Computed values

LDA gives Br$_{S}$ in ordered InSe$_{0.75}$S$_{0.25}$ (P3m1) (1 of 4 replaced) (remark: doubtful: the moment doesn't fit the electron count, so bands are partly filled on this k-mesh) a calculated HOMO-LUMO energy gap ΔE$_{HL}$ of 0.000 eV.
HSE03 predicts that Si3CGe2 (P3m1) (remark: doubtful: the step to a band edge, which was taken from another method's bands, may not hold here) has a calculated HOMO-LUMO energy gap ΔE$_{HL}$ of 0.000 eV.